ZnPt3Y2Si4 [P-4m2] | r²SCAN | average interband contribution to Im(ε) in the 800–2500 nm range 25